Simulation summary

Q: What does r²SCAN+rVV10 give for Ca16Bi31ScO64 in Cm?
A: The calculated density is 7.22 g cm⁻³ and the E_coh per atom is 4.63 eV per atom.

Q: What does r²SCAN give for Hf₄C₃O in Cmmm?
A: The calculated density is 12.92 g cm⁻³, the formation energy with respect to competing phases is 27 meV/atom, the E_coh per atom is 7.93 eV per atom and the N(E_F) is 0.20 per eV per atom.

Task: estimate the r²SCAN result for Zr₂₃HfN₁₂ in Pmm2.
Answer: calculated density 7.00 g cm⁻³, formation energy with respect to competing phases 1 meV/atom, E_coh per atom 6.79 eV per atom and N(E_F) 0.43 per eV per atom

Q: What does r²SCAN+rVV10 give for GaSr₃N₃ in P6₃/m?
A: The calculated density is 4.70 g cm⁻³, the formation energy with respect to competing phases is -27 meV/atom and the E_coh per atom is 4.18 eV per atom.
In the lab, it shows a density of 4.616 g/cm³ (hexagonal, 235 K, calculated from X-ray cell).

Task: estimate the r²SCAN+rVV10 result for Ca16Mg7TiBi16 in P1.
Answer: calculated density 5.65 g cm⁻³, formation energy with respect to competing phases 18 meV/atom and E_coh per atom 3.21 eV per atom

Task: estimate the r²SCAN+rVV10 result for wurtzite-kesterite ZnCu₂SiS₄.
Answer: calculated density 4.08 g cm⁻³, formation energy with respect to competing phases -19 meV/atom and E_coh per atom 4.06 eV per atom
When ZnCu2SiS4 (orthorhombic wurtz-stannite, Pmn21) is measured, the density is 3.97 g/cm³ (calculated from X-ray cell).

Task: estimate the r²SCAN+rVV10 result for BiAs in R3m.
Answer: calculated density 8.46 g cm⁻³, formation energy with respect to competing phases -46 meV/atom, E_coh per atom 2.85 eV per atom and N(E_F) 0.02 per eV per atom

Q: What does r²SCAN give for ZrMg₄ in I4/mmm?
A: The calculated density is 2.82 g cm⁻³, the formation energy with respect to competing phases is 14 meV/atom, the E_coh per atom is 2.50 eV per atom and the N(E_F) is 0.48 per eV per atom.

Task: estimate the GGA-PBEsol result for OsLaGe₃ in I4mm.
Answer: calculated density 9.22 g cm⁻³, formation energy with respect to competing phases -51 meV/atom and N(E_F) 0.40 per eV per atom

Q: What does r²SCAN+rVV10 give for GaMnNi₂ in I4/mmm?
A: The calculated density is 8.48 g cm⁻³, the formation energy with respect to competing phases is -39 meV/atom, the E_coh per atom is 4.48 eV per atom and the N(E_F) is 0.35 per eV per atom.
When GaMnNi2 (L2_1, Fm-3m) is measured, the density is 8.14 g/cm³ (powder, 295 K, X-ray density from cell with a = 5.825 A, X-ray diffraction).

Q: What does r²SCAN+rVV10 give for PbBi4S7 in Cm?
A: The calculated density is 6.77 g cm⁻³, the formation energy with respect to competing phases is 8 meV/atom and the E_coh per atom is 3.36 eV per atom.
As measured, PbBi4S7 (monoclinic) has a density of 6.74 g/cm³ (single crystal, calculated from lattice parameters, composition approximate).

Q: What does GGA-PBEsol give for Ir₁₆FeHf₁₅La₈ in P-4m2?
A: The calculated density is 13.30 g cm⁻³, the formation energy with respect to competing phases is 42 meV/atom and the N(E_F) is 0.80 per eV per atom.

Task: estimate the r²SCAN result for Zr₆O₂N in P-31m.
Answer: calculated density 6.76 g cm⁻³, formation energy with respect to competing phases 55 meV/atom, E_coh per atom 6.69 eV per atom and N(E_F) 0.32 per eV per atom

Q: What does r²SCAN give for Al₂CuRh₃ in P-3m1?
A: The calculated density is 9.07 g cm⁻³, the formation energy with respect to competing phases is 5 meV/atom, the E_coh per atom is 5.38 eV per atom and the N(E_F) is 0.44 per eV per atom.

Task: estimate the r²SCAN result for YGe₅ in Cmcm.
Answer: calculated density 6.14 g cm⁻³, formation energy with respect to competing phases 191 meV/atom, E_coh per atom 4.07 eV per atom and N(E_F) 0.41 per eV per atom

Task: estimate the r²SCAN result for Cu6CoO8 in Fm-3m.
Answer: calculated density 5.20 g cm⁻³, formation energy with respect to competing phases 76 meV/atom, E_coh per atom 4.16 eV per atom and N(E_F) 0.23 per eV per atom